{"compound": "tetragonal perovskite barium titanate", "system": "under biaxial strain of -1% in the (100) plane", "method": "WC", "strain energy Es [meV/atom]": 2.247, "average in-plane stress (tensile positive) [GPa]": -2.827}
{"compound": "LiGeNbO5", "space_group": "No. 62", "system": "-0.5% [100] uniaxial strain", "method": "DFT-PBE", "strain energy Es [meV/atom]": 0.152, "σ (uniaxial, tension positive) [GPa]": -0.527}
{"compound": "TiBiFe2O6", "space_group": "R3", "system": "+2% biaxial strain in the (0001) plane, other dimensions held", "method": "MACE-MPA-0 (machine-learned potential)", "strain energy Es [meV/atom]": 9.961, "average in-plane stress (tensile positive) [GPa]": 6.514}
{"compound": "ordered Mg0.5Zn0.5F2", "space_group": "No. 65", "system": "shear strain of +1.5% between the [010] and [001] directions", "method": "DFT (LDA)", "strain energy Es [meV/atom]": 0.335, "τ [GPa]": 0.653}
{"compound": "ordered Ge0.5Si2.5N4", "space_group": "No. 166", "system": "under biaxial strain of -3% in the (0001) plane", "method": "GFN1-xTB (tight binding)", "strain energy Es [meV/atom]": 29.79, "average in-plane stress (tensile positive) [GPa]": -18.22}
{"compound": "HfWO5", "space_group": "Pmm2", "system": "-1% biaxial strain in the (001) plane", "method": "MACE-MPA-0 (machine-learned potential)", "strain energy Es [meV/atom]": 3.830, "average in-plane stress (tensile positive) [GPa]": -4.213}
{"compound": "Ge3Si8C", "space_group": "No. 8", "system": "-4.5% [100] uniaxial strain", "method": "PET-OMAD-S (machine-learned potential)", "strain energy Es [meV/atom]": 10.60, "σ (uniaxial, tension positive) [GPa]": -3.689}
{"compound": "Sr2ZrTiO6", "space_group": "P4/mcc", "system": "+3% biaxial strain in the (001) plane", "method": "PET-OMAD-S (machine-learned potential)", "strain energy Es [meV/atom]": 20.02, "average in-plane stress (tensile positive) [GPa]": 8.059}